Relaxed structures from a DFT study of Ga on P's site in InP (F-43m)

They can include metastable forms and reference structures, such as a clean host or a free molecule. Learned potentials proposed many of the starting structures, and made any amorphous part.

A periodic cell (GaIn128P127, charge +1, net moment 1 μB), relaxed in r2SCAN:
256
Lattice="-11.8135 11.8135 11.8135 11.8135 -11.8135 11.8135 11.8135 11.8135 -11.8135" pbc="T T T"
In 8.86 11.812 -8.861
P 10.333 10.328 -7.389
In 5.906 5.905 -5.907
In 11.814 5.905 -5.907
In 8.859 8.853 -5.908
In 14.769 8.851 -5.909
In 11.81 11.791 -5.907
In 8.845 14.768 -5.907
P 7.383 4.43 -4.431
P 13.29 4.43 -4.431
P 10.336 7.38 -4.431
P 7.372 10.324 -4.437
P 13.29 10.327 -4.43
P 4.429 13.289 -4.431
P 10.308 13.258 -4.443
P 7.377 16.243 -4.431
In 5.906 2.954 -2.955
In 11.814 2.954 -2.954
In 17.722 2.955 -2.955
In 8.859 5.904 -2.954
In 14.767 5.905 -2.955
In 5.899 8.852 -2.952
In 11.812 8.851 -2.952
In 5.9 14.765 -2.953
In 2.953 17.719 -2.955
In 8.834 11.786 -2.942
P 7.382 1.479 -1.477
P 13.29 1.479 -1.477
P 19.198 1.478 -1.479
P 4.43 4.43 -1.478
P 10.337 4.431 -1.478
P 16.242 4.428 -1.479
P 1.477 7.384 -1.479
P 7.382 7.381 -1.478
P 13.291 7.38 -1.477
P 4.43 10.336 -1.479
P 10.335 10.329 -1.476
P 1.479 13.293 -1.481
P 7.379 13.288 -1.477
P 4.429 16.244 -1.478
In 11.813 0.005 0
In 17.724 0.007 0.003
In 2.955 2.951 -0.007
In 8.864 2.952 -0.004
In 14.767 2.955 0
In 5.905 5.906 -0.003
In 11.814 5.904 0
In 17.716 5.907 -0.005
In 2.953 8.859 -0.003
In 8.856 8.853 0.004
In 14.767 8.853 0.001
In 5.902 11.81 0.003
In 11.802 11.787 0.023
In 2.952 14.768 -0.002
In 8.844 14.755 0.015
In 0.002 17.719 -0.002
In 5.904 17.72 -0.002
In 2.956 20.667 -0.007
P 7.384 -1.477 1.476
P 13.285 -1.467 1.485
P 19.197 -1.477 1.476
P 4.43 1.475 1.473
P 10.337 1.479 1.477
P 16.242 1.478 1.477
P 22.148 1.474 1.474
P 1.477 4.43 1.469
P 7.389 4.435 1.471
P 13.29 4.43 1.477
P 19.19 4.425 1.469
P 4.432 7.385 1.475
P 10.338 7.381 1.477
P 16.244 7.38 1.477
P 1.482 10.348 1.466
P 7.383 10.336 1.476
P 13.296 10.325 1.486
P -1.475 13.291 1.475
P 4.43 13.293 1.475
P 10.336 13.288 1.48
P 1.477 16.243 1.475
P -1.476 19.194 1.475
P 1.471 22.14 1.467
In 2.964 -0.025 2.93
In 8.865 -0.004 2.949
In 5.924 2.943 2.936
In -0.001 2.956 2.937
In 2.95 5.906 2.94
In -0.011 8.886 2.929
In 11.814 -2.954 2.955
In 17.724 -2.95 2.958
In 14.769 0.006 2.959
In 11.815 2.954 2.953
In 17.717 2.953 2.953
In 8.864 5.906 2.954
In 14.766 5.905 2.954
In 5.907 8.861 2.953
In 11.812 8.852 2.96
In 2.954 11.819 2.952
In 8.857 11.81 2.958
In 0.001 14.769 2.952
In 5.904 14.766 2.956
In -2.949 17.721 2.957
In 2.953 17.718 2.952
In 0 20.666 2.952
P 7.385 -4.432 4.43
P 13.29 -4.43 4.43
P 4.431 -1.483 4.429
P 10.338 -1.478 4.43
P 16.242 -1.477 4.43
P 1.462 1.449 4.405
P 7.387 1.475 4.429
P 13.289 1.479 4.432
P 19.194 1.474 4.427
P -1.495 4.423 4.411
P 4.444 4.438 4.417
P 10.338 4.43 4.43
P 16.243 4.429 4.43
P 1.486 7.412 4.405
P 7.386 7.385 4.428
P 13.292 7.38 4.433
P -1.478 10.344 4.428
P 4.434 10.343 4.426
P 10.338 10.336 4.43
P -4.431 13.291 4.43
P 1.477 13.293 4.429
P 7.385 13.293 4.429
P -1.475 16.242 4.431
P 4.43 16.244 4.43
P 1.477 19.194 4.429
In 3.035 2.85 5.826
In -0.077 5.997 5.828
In 11.815 -5.908 5.906
In 8.867 -2.961 5.904
In 14.766 -2.953 5.907
In 5.93 -0.025 5.895
In 11.815 -0.001 5.906
In 17.717 -0.001 5.906
In 8.867 2.951 5.905
In 14.767 2.954 5.908
In 5.921 5.906 5.909
In 11.814 5.905 5.908
In 17.714 5.908 5.905
In -2.976 8.884 5.895
In 2.954 8.88 5.906
In 8.864 8.86 5.906
In -0.002 11.822 5.904
In 5.908 11.819 5.906
In -2.954 14.768 5.906
In 2.953 14.768 5.906
P 7.385 -7.384 7.383
P 13.29 -7.384 7.382
P 4.431 -4.434 7.383
P 10.34 -4.433 7.384
P 16.24 -4.434 7.381
P 7.393 -1.488 7.388
P 13.29 -1.477 7.383
P 4.456 1.448 7.399
P 10.339 1.475 7.383
Ga 1.483 4.443 7.379
P 7.391 4.43 7.383
P 13.291 4.43 7.383
P -7.384 7.384 7.383
P -1.5 7.41 7.393
P 4.458 7.415 7.373
P 10.339 7.384 7.382
P -4.439 10.347 7.388
P 1.477 10.346 7.383
P 7.395 10.349 7.377
P -7.386 13.293 7.384
P -1.478 13.293 7.383
P 4.431 13.293 7.382
In 11.816 -8.859 8.859
In 8.861 -5.909 8.858
In 14.765 -5.908 8.859
In 5.908 -2.96 8.86
In 11.814 -2.953 8.858
In 2.953 -0.022 8.863
In 8.864 0 8.859
In 14.766 -0.001 8.859
In -0.074 2.853 8.928
In 5.923 2.956 8.861
In 11.814 2.954 8.858
In -2.965 5.904 8.858
In 8.867 5.909 8.861
In 3.035 5.997 8.932
In -5.909 8.859 8.859
In 0 8.879 8.86
In 5.933 8.887 8.871
In 11.815 8.861 8.859
In -8.86 11.813 8.858
In -2.954 11.819 8.86
In 2.955 11.822 8.861
In 8.868 11.821 8.861
P 10.338 -7.384 10.335
P 7.385 -4.433 10.336
P 4.435 -1.485 10.34
P 10.339 -1.477 10.336
P 7.387 1.474 10.339
P -1.488 4.433 10.347
P 10.338 4.429 10.336
P -4.431 7.385 10.337
P 7.389 7.386 10.337
P 13.289 7.381 10.333
P -7.384 10.336 10.336
P -1.48 10.343 10.339
P 4.432 10.344 10.338
P 10.338 10.337 10.335
P -10.337 13.289 10.335
P 1.487 1.447 10.362
P 4.449 4.424 10.354
P 1.468 7.409 10.358
In 8.861 -8.86 11.81
In 11.812 -5.905 11.806
In 8.857 -2.95 11.808
In 5.907 -0.001 11.813
In 11.812 0.007 11.806
In 2.953 2.955 11.826
In 8.864 2.953 11.812
In 0.002 5.904 11.824
In 5.927 5.918 11.832
In -2.953 8.86 11.813
In 2.965 8.884 11.834
In 8.866 8.863 11.816
In -5.904 11.81 11.808
P 10.336 -4.428 13.285
P 7.384 -1.477 13.29
P 4.432 1.474 13.291
P -4.435 4.434 13.294
P 1.477 4.43 13.295
P 7.39 4.425 13.296
P -7.384 7.382 13.289
P -1.477 7.384 13.29
P 4.431 7.385 13.293
In 8.841 -5.896 14.747
In 5.902 -2.95 14.763
In 2.954 0 14.769
In 8.856 0.007 14.762
In -0.001 2.951 14.772
In 5.906 2.953 14.769
In -2.952 5.906 14.768
In 2.955 5.908 14.772
In -5.903 8.854 14.762
P 7.379 -4.428 16.242
P 4.43 -1.477 16.244
P 1.477 1.476 16.244
P -1.476 4.43 16.243
P 4.429 4.429 16.243
P 7.382 7.38 16.242
In 2.952 -2.953 17.72
In 0.001 -0.001 17.721
In 5.9 0.006 17.718
In -2.952 2.955 17.721
In 2.952 2.954 17.72
In -5.905 5.904 17.719
P 1.477 -1.477 19.196
P -1.473 1.48 19.194
In 0 0 23.623

A periodic cell (GaIn128P127, charge +1, net moment 1 μB), relaxed in HSE06:
256
Lattice="-11.8044 11.8044 11.8044 11.8044 -11.8044 11.8044 11.8044 11.8044 -11.8044" pbc="T T T"
In 8.852 11.804 -8.853
P 10.325 10.322 -7.381
In 5.901 5.901 -5.901
In 11.805 5.9 -5.901
In 8.852 8.847 -5.902
In 14.757 8.843 -5.904
In 11.803 11.781 -5.9
In 8.835 14.757 -5.9
P 7.376 4.426 -4.426
P 13.279 4.426 -4.426
P 10.327 7.374 -4.427
P 16.231 7.375 -4.426
P 7.365 10.316 -4.433
P 13.279 10.317 -4.426
P 10.298 13.248 -4.441
P 4.424 13.279 -4.427
P 7.368 16.231 -4.427
In 5.901 2.952 -2.952
In 11.804 2.952 -2.951
In 17.707 2.953 -2.952
In 8.851 5.9 -2.951
In 14.754 5.9 -2.952
In 2.949 11.803 -2.951
In 5.893 8.845 -2.949
In 11.801 8.843 -2.948
In 8.825 11.775 -2.94
In 5.894 14.753 -2.949
P 1.475 1.475 -1.477
P 7.376 1.478 -1.475
P 13.279 1.478 -1.474
P 19.182 1.477 -1.477
P 4.426 4.427 -1.477
P 10.33 4.428 -1.477
P 16.228 4.425 -1.478
P 1.476 7.379 -1.477
P 7.376 7.376 -1.476
P 13.28 7.375 -1.474
P 4.426 10.328 -1.476
P 10.326 10.322 -1.474
P 1.477 13.283 -1.479
P 7.373 13.278 -1.475
P 4.425 16.232 -1.475
In 11.803 0.006 0.001
In 17.71 0.007 0.004
In 2.952 2.949 -0.007
In 8.857 2.95 -0.004
In 14.754 2.953 0.001
In 5.9 5.902 -0.003
In 11.804 5.9 0.002
In 17.7 5.903 -0.006
In 8.848 8.847 0.005
In 14.755 8.847 0.001
In 2.951 8.853 -0.003
In 5.897 11.801 0.004
In 11.793 11.776 0.027
In 8.833 14.745 0.02
In 2.949 14.756 0
In 0.001 17.705 0
In 5.898 17.707 -0.001
In 2.952 20.65 -0.007
P 7.378 -1.476 1.475
P 13.273 -1.464 1.487
P 19.182 -1.475 1.476
P 4.427 1.474 1.472
P 10.328 1.478 1.477
P 16.229 1.477 1.476
P 22.131 1.473 1.473
P 1.475 4.427 1.467
P 7.384 4.432 1.469
P 13.279 4.426 1.476
P 19.172 4.421 1.467
P 4.427 7.379 1.475
P 10.329 7.376 1.477
P 16.231 7.375 1.477
P 1.481 10.341 1.464
P 7.376 10.328 1.476
P 13.286 10.316 1.487
P -1.475 13.281 1.475
P 4.426 13.282 1.475
P 10.328 13.278 1.48
P 1.475 16.231 1.475
P -1.476 19.179 1.475
P 4.425 19.181 1.475
P 1.469 22.121 1.465
In 2.961 -0.027 2.925
In 8.857 -0.003 2.948
In 5.922 2.942 2.931
In 0 2.955 2.933
In 2.946 5.9 2.936
In -0.011 8.882 2.925
In 11.803 -2.951 2.955
In 17.709 -2.947 2.957
In 14.756 0.008 2.959
In 11.805 2.952 2.952
In 17.702 2.951 2.952
In 8.856 5.902 2.953
In 14.753 5.901 2.952
In 11.802 8.845 2.959
In 5.901 8.853 2.952
In 2.951 11.81 2.951
In 8.849 11.801 2.956
In 0 14.757 2.95
In 5.897 14.755 2.956
In -2.945 17.707 2.957
In 2.95 17.704 2.95
In -0.001 20.651 2.951
P 7.378 -4.428 4.428
P 13.279 -4.426 4.428
P 4.427 -1.482 4.426
P 10.328 -1.476 4.428
P 16.229 -1.475 4.427
P 1.458 1.445 4.399
P 7.381 1.474 4.426
P 13.278 1.479 4.43
P 19.179 1.473 4.425
P -1.5 4.416 4.403
P 4.443 4.437 4.411
P 10.33 4.427 4.427
P 16.229 4.426 4.427
P 1.486 7.408 4.4
P 7.378 7.379 4.426
P 13.281 7.374 4.43
P -1.478 10.336 4.425
P 4.428 10.333 4.425
P 10.33 10.329 4.427
P -4.428 13.281 4.428
P 1.476 13.283 4.426
P 7.378 13.282 4.426
P -1.474 16.229 4.429
P 4.425 16.232 4.428
P -4.428 19.179 4.427
P 1.475 19.179 4.426
In 3.055 2.826 5.799
In -0.107 6.016 5.798
In 5.903 -5.904 5.902
In 11.805 -5.903 5.903
In 8.86 -2.959 5.901
In 14.754 -2.951 5.904
In 5.928 -0.028 5.892
In 11.805 -0.001 5.903
In 17.701 0 5.902
In 8.86 2.949 5.901
In 14.754 2.952 5.904
In 5.917 5.901 5.907
In 11.805 5.901 5.904
In 17.698 5.905 5.9
In -2.978 8.881 5.891
In 2.949 8.873 5.904
In 8.856 8.853 5.902
In -0.003 11.814 5.9
In 5.902 11.81 5.902
In -2.953 14.757 5.903
In 2.95 14.757 5.903
P 7.378 -7.378 7.378
P 13.279 -7.378 7.378
P 10.331 -4.43 7.38
P 16.227 -4.43 7.376
P 7.388 -1.487 7.384
P 13.279 -1.476 7.378
P 4.454 1.445 7.396
P 10.33 1.475 7.378
Ga 1.487 4.448 7.367
P 7.386 4.427 7.378
P 13.279 4.427 7.378
P -7.38 7.379 7.379
P -1.504 7.408 7.391
P 4.455 7.41 7.367
P 10.33 7.379 7.377
P -4.438 10.341 7.384
P 1.475 10.34 7.378
P 7.389 10.342 7.372
P -7.382 13.283 7.38
P -1.477 13.283 7.379
P 4.427 13.283 7.377
In 11.806 -8.852 8.853
In 8.853 -5.903 8.852
In 14.753 -5.904 8.853
In 5.902 -2.958 8.854
In 11.805 -2.951 8.852
In 2.949 -0.023 8.855
In 8.857 0 8.854
In 5.92 2.955 8.853
In 11.805 2.952 8.852
In -2.968 5.899 8.851
In 8.861 5.905 8.856
In 14.754 5.901 8.852
In -5.906 8.853 8.854
In 0.001 8.874 8.852
In 5.929 8.883 8.864
In 11.805 8.854 8.853
In -2.952 11.81 8.854
In 2.953 11.814 8.856
In 8.861 11.813 8.855
In -0.1 2.83 8.951
In 3.056 6.016 8.958
P 10.328 -7.378 10.328
P 7.378 -4.429 10.329
P 4.43 -1.482 10.333
P 10.33 -1.475 10.329
P 7.38 1.473 10.331
P -1.492 4.436 10.345
P 10.33 4.426 10.329
P -4.429 7.379 10.33
P 7.382 7.381 10.33
P 13.278 7.375 10.326
P -7.38 10.329 10.329
P -1.479 10.334 10.332
P 4.428 10.336 10.331
P 10.329 10.329 10.327
P 1.489 1.445 10.357
P 4.45 4.417 10.353
P 1.463 7.408 10.356
In 8.853 -8.853 11.801
In 11.801 -5.899 11.797
In 8.849 -2.947 11.799
In 5.902 0 11.805
In 11.802 0.008 11.797
In 2.949 2.954 11.821
In 8.857 2.951 11.804
In 0.002 5.899 11.82
In 5.926 5.914 11.828
In -2.951 8.853 11.804
In 2.962 8.881 11.83
In 8.858 8.857 11.808
In -5.899 11.801 11.8
P 10.327 -4.424 13.275
P 7.377 -1.475 13.28
P 4.428 1.474 13.282
P -4.434 4.432 13.287
P 1.475 4.427 13.289
P 7.386 4.421 13.289
P -1.477 7.379 13.281
P 4.427 7.38 13.285
In 8.829 -5.891 14.732
In 5.896 -2.947 14.752
In 2.951 0 14.76
In 8.849 0.007 14.752
In -0.002 2.949 14.763
In 5.901 2.951 14.759
In -2.951 5.902 14.759
In 2.953 5.905 14.763
In -5.899 8.847 14.752
P 7.372 -4.424 16.23
P 4.426 -1.475 16.233
P 1.475 1.475 16.233
P -1.476 4.427 16.232
P 4.426 4.426 16.232
In 2.949 -2.951 17.707
In 0 -0.001 17.708
In 5.894 0.008 17.705
In -2.951 2.952 17.708
In 2.949 2.952 17.707
P 1.475 -1.476 19.182
P -1.472 1.479 19.18
In 2.95 -0.001 20.656
In -0.001 0 23.605

A periodic cell (GaIn128P127, charge +1, net moment 3 μB), relaxed in HSE06:
256
Lattice="-11.8044 11.8044 11.8044 11.8044 -11.8044 11.8044 11.8044 11.8044 -11.8044" pbc="T T T"
In 11.808 8.857 -8.847
In 8.854 11.811 -8.846
P 7.377 7.378 -7.375
P 13.28 7.376 -7.376
P 10.326 10.329 -7.377
P 7.376 13.282 -7.375
In 5.903 5.901 -5.9
In 11.804 5.902 -5.9
In 14.755 8.849 -5.901
In 8.852 8.854 -5.9
In 5.903 11.803 -5.902
In 11.799 11.805 -5.902
P 7.377 4.427 -4.426
P 13.279 4.426 -4.426
P 4.429 7.375 -4.425
P 10.326 7.375 -4.427
P 16.23 7.375 -4.427
P 7.377 10.329 -4.426
P 13.269 10.319 -4.432
P 4.428 13.279 -4.426
P 10.326 13.279 -4.427
In 5.903 2.952 -2.952
In 11.804 2.951 -2.952
In 17.707 2.952 -2.952
In 8.852 5.901 -2.952
In 14.754 5.9 -2.951
In 5.902 8.854 -2.952
In 2.956 11.804 -2.951
In 8.851 11.804 -2.951
In 5.903 14.757 -2.952
In 11.797 8.847 -2.949
In 2.96 17.71 -2.948
P 1.475 1.476 -1.477
P 7.377 1.475 -1.477
P 13.279 1.477 -1.476
P 19.181 1.477 -1.475
P 4.425 4.426 -1.477
P 10.329 4.427 -1.477
P 16.233 4.428 -1.478
P 1.475 7.376 -1.476
P 7.377 7.379 -1.477
P 13.279 7.377 -1.477
P 4.428 10.329 -1.476
P 10.328 10.329 -1.477
P 1.479 13.277 -1.473
P 7.379 13.283 -1.478
P 4.428 16.231 -1.474
P 1.481 19.184 -1.474
In 0.003 0.005 0.004
In 17.706 0.004 0
In 8.856 2.948 -0.008
In 14.762 2.95 -0.007
In 2.95 2.951 -0.005
In 5.898 5.905 -0.008
In 11.804 5.902 -0.004
In 14.751 8.848 0.003
In 2.946 8.857 -0.006
In 8.853 8.854 -0.005
In 0 11.804 0
In 5.9 11.811 -0.007
In 11.798 11.801 0.004
In 2.955 14.756 0
In 0.026 17.717 0.025
P 1.476 -1.475 1.477
P 13.28 -1.476 1.475
P 19.176 -1.466 1.486
P 4.424 1.473 1.473
P 10.33 1.474 1.471
P 16.231 1.477 1.475
P 22.131 1.476 1.476
P 1.464 4.421 1.465
P 7.377 4.427 1.465
P 13.29 4.432 1.465
P -1.477 7.376 1.475
P 4.424 7.38 1.47
P 10.331 7.381 1.472
P 1.474 10.329 1.475
P 7.383 10.34 1.465
P -1.474 13.278 1.479
P 4.428 13.28 1.476
P 1.486 16.225 1.486
P -1.474 19.183 1.481
In 8.864 -0.025 2.927
In 14.761 -0.004 2.947
In 11.83 2.94 2.926
In 5.903 2.954 2.931
In 2.924 5.913 2.925
In 8.851 5.901 2.931
In -0.007 8.857 2.947
In 5.891 8.879 2.926
In 2.946 11.81 2.947
In 17.706 -2.952 2.956
In 2.95 0 2.951
In -0.006 2.951 2.951
In 17.708 2.951 2.95
In 14.76 5.902 2.951
In 11.805 8.854 2.951
In -2.952 11.805 2.956
In 8.853 11.809 2.951
In -0.001 14.756 2.956
In 5.902 14.757 2.951
In -2.948 17.71 2.96
In 2.958 17.708 2.959
P 13.279 -4.428 4.429
P 4.424 -1.479 4.425
P 10.33 -1.481 4.426
P 16.231 -1.476 4.428
P 7.364 1.45 4.401
P 1.471 1.473 4.424
P 13.285 1.474 4.425
P -1.479 4.426 4.426
P 4.398 4.414 4.4
P 10.356 4.441 4.4
P 16.233 4.427 4.426
P -4.426 7.375 4.429
P 1.469 7.38 4.424
P 7.391 7.405 4.399
P 13.284 7.381 4.424
P -1.477 10.329 4.428
P 4.424 10.334 4.425
P 10.331 10.333 4.424
P -4.427 13.28 4.429
P 1.475 13.28 4.429
P 7.378 13.282 4.426
P -1.475 16.231 4.429
P 4.429 16.229 4.43
In 8.967 2.839 5.79
In 5.788 6.016 5.789
In 5.903 -5.904 5.904
In 11.804 -5.904 5.903
In 8.856 -2.96 5.899
In 14.762 -2.958 5.901
In 5.904 -0.021 5.904
In 11.83 -0.025 5.892
In 14.764 2.948 5.899
In -2.953 2.952 5.903
In 2.93 2.953 5.904
In -5.901 5.901 5.903
In -0.01 5.905 5.899
In 11.826 5.901 5.904
In -2.954 8.854 5.902
In 2.925 8.879 5.891
In 8.851 8.874 5.904
In -5.902 11.804 5.904
In -0.008 11.811 5.901
In 5.899 11.813 5.899
In -2.953 14.757 5.904
In 2.95 14.757 5.903
P 7.377 -7.378 7.378
P 13.279 -7.378 7.378
P 10.329 -4.429 7.378
P 7.377 -1.486 7.378
P 13.29 -1.486 7.383
P 4.4 1.449 7.364
P 10.356 1.449 7.392
P -4.427 4.427 7.378
P 1.464 4.427 7.377
Ga 7.378 4.428 7.376
P 13.291 4.427 7.377
P -7.376 7.379 7.377
P -1.478 7.379 7.378
P 4.398 7.405 7.391
P 10.356 7.405 7.364
P -4.427 10.329 7.378
P 1.464 10.339 7.383
P 7.377 10.339 7.377
P -7.375 13.283 7.377
P -1.479 13.283 7.38
P 4.425 13.282 7.378
In 11.804 -8.852 8.853
In 8.851 -5.904 8.852
In 14.754 -5.903 8.852
In 5.899 -2.96 8.856
In 11.804 -2.956 8.853
In 2.925 -0.025 8.864
In 8.851 -0.02 8.851
In -0.01 2.948 8.856
In 11.826 2.953 8.852
In -2.953 5.901 8.852
In 2.929 5.9 8.852
In -5.901 8.854 8.853
In -0.006 8.854 8.853
In 5.903 8.873 8.851
In 11.83 8.879 8.864
In -8.847 11.811 8.855
In -2.952 11.804 8.852
In 2.95 11.809 8.853
In 8.856 11.812 8.856
In 5.789 2.84 8.964
In 8.966 6.015 8.966
P 10.325 -7.38 10.326
P 7.378 -4.429 10.329
P 4.425 -1.48 10.33
P 10.331 -1.479 10.331
P 1.47 1.475 10.33
P -1.479 4.427 10.33
P -4.429 7.375 10.327
P 1.471 7.38 10.331
P -7.377 10.329 10.328
P -1.478 10.329 10.329
P 4.424 10.332 10.331
P 10.33 10.333 10.331
P 7.391 1.45 10.354
P 4.4 4.441 10.355
P 10.356 4.413 10.355
P 7.364 7.405 10.355
In 8.852 -8.852 11.805
In 5.902 -5.904 11.805
In 11.796 -5.901 11.797
In 8.852 -2.956 11.804
In 5.891 -0.024 11.829
In 2.925 2.941 11.829
In -2.953 2.952 11.805
In 8.852 2.953 11.824
In -5.901 5.902 11.805
In -0.006 5.902 11.804
In 5.904 5.901 11.825
In -2.951 8.847 11.798
In -8.848 8.857 11.809
In 2.95 8.853 11.805
In 8.864 8.878 11.83
In -5.903 11.804 11.801
In 0.003 11.8 11.799
P 7.377 -7.378 13.28
P 4.428 -4.427 13.28
P 1.475 -1.475 13.28
P 7.383 -1.485 13.289
P -1.476 1.478 13.28
P 4.425 1.475 13.284
P -4.427 4.427 13.28
P 1.465 4.432 13.29
P 7.378 4.427 13.29
P -7.378 7.376 13.281
P -1.478 7.377 13.28
P 4.424 7.38 13.284
P -4.433 10.319 13.271
In 8.851 -5.903 14.754
In 5.901 -2.957 14.762
In 2.947 -0.003 14.761
In -0.007 2.95 14.762
In 5.899 2.949 14.764
In -2.952 5.9 14.755
In 2.95 5.902 14.76
In -5.903 8.848 14.756
In 0.003 8.847 14.752
P 4.428 -1.475 16.231
P 1.475 1.478 16.232
P -1.479 4.428 16.234
P 4.425 4.427 16.233
P -4.428 7.375 16.231
In 2.956 -2.95 17.707
In 0 0.005 17.707
In -2.953 2.952 17.708
In 2.95 2.952 17.709
P 1.486 -1.465 19.176
P -1.476 1.477 19.182
